First-principles data

protonolysis reaction Sn(CH<sub>3</sub>)<sub>4</sub>(g) + PH<sub>3</sub>(g) → Sn(CH<sub>3</sub>)<sub>3</sub>(PH<sub>2</sub>)(g) + CH<sub>4</sub>(g) | CCSD(T)//ωB97X-D3(BJ) (remark: the same calculation in ωB97M-V missed its lab check on activation energies; its basis overbinds saddles with such heavy atoms, so the barrier is probably too low) | activation enthalpy at 298 K relative to the separated reactants on the singlet surface: 231.9 kJ mol⁻¹
gas-phase oxidative addition TaHCp2 + NH3 → TaH2(NH2)Cp2 | PW6B95-D3(BJ)//ωB97X-D3(BJ) (remark: the same calculation in ωB97M-V missed its lab check on activation energies; strong spin-orbit coupling is left out) | Δ‡H at 298 K (triplet PES, referenced to separated reactants): 122.1 kJ mol⁻¹
bimolecular gas-phase abstraction step CF<sub>3</sub> + Si(CH<sub>3</sub>)<sub>4</sub> → CHF<sub>3</sub> + Si(CH<sub>2</sub>)(CH<sub>3</sub>)<sub>3</sub> | r2SCAN-D4//ωB97X-D3(BJ) (remark: the same calculation in ωB97M-V missed its lab check on activation energies) | enthalpy of the doublet transition state relative to the separated reactants at 298 K: 19.3 kJ mol⁻¹
protonolysis reaction TiI4(g) + PH3(g) → Ti(PH2)I3(g) + HI(g) | PBE0-D3(BJ)//ωB97X-D3(BJ) (remark: the same calculation in ωB97M-V missed its lab check on activation energies) | activation enthalpy at 298 K relative to the separated reactants on the singlet surface: 122.8 kJ mol⁻¹